Task: estimate the HSEsol result for a two-dimensional (2D) nanosheet of CrCl3 (chromium(III) chloride).
Answer: valence band maximum below the vacuum level 8.4 eV

Q: What does DFT (r2SCAN) give for the (100) surface of Sr2MgSb2 in Cmc21 (9.5 Å film)?
A: The valence band maximum below the vacuum level is 3.8 eV.

Task: estimate the HSE06+D3(BJ) result for a two-dimensional (2D) nanosheet of monoclinic Hf3SnS8 in P2/m (2 layers).
Answer: valence band maximum below the vacuum level 7.2 eV

Q: What does DFT (PBEsol) give for the (110) surface plane of tetragonal Ag2SiAs2 in I-42d (7.2 Å film)?
A: The valence band maximum below the vacuum level is 4.9 eV.

Task: estimate the hybrid DFT (HSE06) result for the (001) surface of BaSn2O3 in Imma (15.4 Å film).
Answer: valence band maximum below the vacuum level 4.6 eV

Task: estimate the r2SCAN+SOC result for the (11-20) surface of BaAgBi in P-6m2 (4.9 Å film).
Answer: valence band maximum below the vacuum level 3.2 eV

Task: estimate the r2SCAN+rVV10 result for the (110) surface plane of tetragonal Ti2RuNiSb2 in I-42d (10.6 Å film).
Answer: valence band maximum below the vacuum level 4.4 eV

Q: What does HISS give for the (001) surface plane of cubic RuSeTe in P213 (6.2 Å film)?
A: The valence band maximum below the vacuum level is 5.8 eV.

Task: estimate the hybrid DFT (HSE06) result for the (010) surface plane of monoclinic Ag2AuGaF6 in C2/m (8.5 Å film).
Answer: valence band maximum below the vacuum level 7.5 eV

Q: What does hybrid DFT (HSE06) give for the (11-20) surface plane of rhombohedral CuCoS2 in R-3m (14.9 Å film)?
A: The valence band maximum below the vacuum level is 6.1 eV.

Q: What does DFT (r2SCAN) give for the (010) surface plane of monoclinic ordered Rb0.4Na0.6Br in C2/m (4.5 Å film)?
A: The valence band maximum below the vacuum level is 6.1 eV.

Q: What does r2SCAN+SOC give for a two-dimensional (2D) nanosheet of monoclinic TaMoSe4 in Cm (1 layer)?
A: The valence band maximum below the vacuum level is 5.5 eV.